{"compound": "Al(iPr-amd)Cl2 adsorbed on Al-terminated θ-CuAl2(001)", "system": "iPr-amd: N,N'-diisopropylacetamidinate", "method": "r2SCAN+rVV10//rev-vdW-DF2", "remark": "the same calculation in rev-vdW-DF2 missed its lab check", "chemisorption or physisorption energy (negative if bound) [eV]": -1.48, "formation energy referenced to solid Al and gas-phase CH4, NH3, HCl and H2 [eV]": 2.29}